Calculated properties

formula & space group & theory & result \\
\hline
ScCrFe & C2/m, monoclinic & r2SCAN meta-GGA & site-projected magnetic moment of Sc -0.38 μB; site-projected magnetic moment of Fe 2.46 μB \\
Ba2LaUS6 & P21/c, monoclinic & r2SCAN+rVV10 & CBM effective mass 7.60 m_0 \\
V4W5Mo & C2/m & r2SCAN meta-GGA & DOS at E_F 0.63 per eV per atom \\
RbSmMo2O8 & Pbcn, orthorhombic & r2SCAN meta-GGA & Mo quadrupolar coupling constant C_Q (absolute value) 4.45 MHz; highest nuclear quadrupole resonance frequency of molybdenum 1.31 MHz \\
K2Pd(SO4)2 & P-1, triclinic & r2SCAN meta-GGA & ΔH_f -1.6 eV per atom \\
La3Ru3Ga & Cmcm, orthorhombic & r2SCAN meta-GGA & reflectance (λ = 450 nm) 57 %; reflectance (λ = 550 nm) 58 %; reflectance (λ = 633 nm) 57 %; reflectance (λ = 650 nm) 57 % \\
ZrIrPdSn & F-43m, cubic & r2SCAN meta-GGA & ΔH_f -0.7 eV per atom \\
RbAcTiO4 & P21/m, monoclinic & r2SCAN meta-GGA & CBM effective mass 0.72 m_0 \\
NaPr2OsO6 & P21/c, monoclinic & r2SCAN meta-GGA & second-order elastic constant C44 72.1 GPa; second-order elastic constant C55 54.6 GPa; second-order elastic constant C66 67.8 GPa; second-order elastic constant C15 -1.8 GPa; second-order elastic constant C25 -9.1 GPa; second-order elastic constant C35 9.8 GPa \\
Mo4Fe3 & P6/mmm, hexagonal & r2SCAN meta-GGA & nearest-neighbour spacing d(Mo–Mo) 2.35 Å; nearest-neighbour spacing d(Fe–Fe) 2.39 Å \\
RaC2O4·H2O & C2/m, monoclinic & r2SCAN shifted to the HSE06 gap & direct optical absorption onset E_onset at 1 μm⁻¹ 5.20 eV; calculated absorption edge offset above E_g 0.29 eV; direct optical absorption onset E_onset at 10 μm⁻¹ 6.57 eV; direct absorption coefficient at 589 nm 0.00 per μm; ideal solar conversion efficiency of a 0.5 micron thick PV cell without phonon-assisted absorption 0.0 % \\
Ba2YAlO5 & P21/c, monoclinic & HSE06 hybrid DFT & calculated smallest direct band-gap energy E_g,dir 5.38 eV; calculated band gap in the presence of spin-orbit coupling 5.37 eV \\